1. tetragonal BiBrO: r2SCAN computed minimum direct energy gap 2.870 eV [measured: smallest direct gap 3.0 eV (293 K, optical absorption)]
2. SrMg2H6 (space group P4/mmm): PBEsol (remark: without LO-TO splitting) highest-frequency Γ mode without LO–TO splitting 1739 cm-1
3. Ag4Al (space group Immm), at 10 GPa: HSE06 computed energy band gap 0.00 eV
4. SeTe2 (space group P1, triclinic): r²SCAN+D3(BJ) cell volume per atom 31.6 Å³ per atom
5. Pd5SnSe2 (space group I4/mmm): HSE06+D3(BJ) bulk modulus 92 GPa
6. Au2InO4 (space group I4_1/a, tetragonal): SevenNet-0 (machine-learned potential) lowest optical phonon frequency at Γ (imaginary shown as negative) 78.49 cm-1
7. InSbS (space group P21/m): HSE06 computed minimum direct energy gap 1.833 eV
8. Co6MnSi4V (space group C2/m, monoclinic): r2SCAN net magnetization 0.83 μB per atom